Ba6HfO8 in Fm-3m was studied in Boltzmann equation in r2SCAN, where its off-diagonal share of κ_lat at 300 K with the r2SCAN meta-GGA equals 20.7 %, its ratio of κ_L in the most conductive direction to that in the least conductive at 300 K (Boltzmann transport, r²SCAN) equals 1.00, its lowest directional κ_L at 300 K (r2SCAN, phonon BTE) equals 1.85 W/m-K, its mean relative phonon linewidth at 300 K (r2SCAN) equals 5.6 % and its lattice thermal conductivity (κ_xx + κ_yy + κ_zz)/3 at 300 K (r2SCAN, BTE) equals 1.85 W/m-K.